Simulation summary

Q: What does PBEsol give for MgCuSb [P63mc]?
A: The lowest optical phonon at the zone centre (negative if imaginary) is 72.28 cm⁻¹.

Q: What does PBEsol give for Al1 Ir1 Sc2 [P4/mmm, #123]?
A: The lowest optical phonon at the zone centre (negative if imaginary) is 135.9 cm⁻¹.

Task: estimate the rVV10 result for Hf1 Nb1 S2 Te2 [P2/m, #10].
Answer: lowest optical phonon at the zone centre (negative if imaginary) 76.22 cm⁻¹

Q: What does PBEsol give for Ag4 Al7 [C2/m, #12]?
A: The lowest optical phonon at the zone centre (negative if imaginary) is 62.60 cm⁻¹.